Computed values

At the transition-state theory on r2SCAN+rVV10 (no better than guessing on published processes) level, the initial uptake of bis(cyclopentadienyl)dimethylhafnium with no inhibitor on bare Mo(110) as against amorphous SiO₂ with 4.1 × 10¹⁴ OH/cm² (at 10 Pa precursor) (remark: this method missed its lab check on sticking probabilities; first steps on ideal surfaces, not a film's selectivity; one patch of a glass that a learned potential made; the slab has a lower form; this approach missed its lab check on selectivity; uptake on Mo(110) may be too high) shows a log10[uptake rate on Mo(110) / uptake rate on SiO₂] at 150 °C of 0.0, a log10[uptake rate on Mo(110) / uptake rate on SiO₂] at 250 °C of 0.0 and a log10[uptake rate on Mo(110) / uptake rate on SiO₂] at 350 °C of 0.3.